DFT results

Calculations on behierite (BTaO4) with r2SCAN meta-GGA yield a heat of formation of -2.93 eV atom⁻¹.
With DFT (PBEsol), we obtain for the Ti-Ir compound Ti3Ir [Immm, no. 71] a heat of formation of -0.58 eV atom⁻¹.
With SevenNet-0 (machine-learned potential), we obtain for the Hf-Cu-Al compound HfCu5Al4 [P4/mmm, no. 123] (remark: doubtful: it relaxed to a cell whose proportions differ from the given one's by over 8%) a heat of formation of -0.22 eV atom⁻¹.
Calculations on the Mg-Mo-Cu compound MgMoCu2 [P4/mmm, no. 123] with r2SCAN meta-GGA yield a heat of formation of 0.15 eV atom⁻¹.